Simulation summary

[r2SCAN+rVV10] a bilayer of WSiGeN4 (N-Si-N-W-N-Ge-N from the bottom) on WSiGeN4 (N-Ge-N-W-N-Si-N from the bottom) with its upper layer shifted 5/6 of the cell's long diagonal from AbBcBbA AcCbCcA stacking, sites lettered from the bottom, anions in capitals, AbBcBbA BaAcAaB is at 1/3 (remark: not checked against measurements): energy of this stacking minus that of AbBcBbA BaAcAaB stacking = 71.52 meV per unit cell, distance from the top atomic plane of the lower layer to the bottom atomic plane of the upper layer = 3.290 Å